First-principles data

AlB₂ (P6/mmm, #191) by PBEsol -> length of lattice vector a 3.001 Å, unit-cell parameter c 3.257 Å, density 3.177 g/cm3, average nearest-neighbor distance ⟨dNN⟩ 1.948 Å, separation of the closest pair of atoms 1.733 Å; vs experiment: a = 3.005, c = 3.25 Å (hexagonal), density = 3.16 g/cm³
NaCl-type CdTe by LDA -> length of lattice vector a 5.945 Å, density 7.587 g/cm3, average nearest-neighbor distance ⟨dNN⟩ 2.973 Å, mean interatomic distance between cadmium and its 6 nearest neighbouring atoms 2.973 Å; vs experiment: CdTe (F-43m): density = 5.849 g/cm³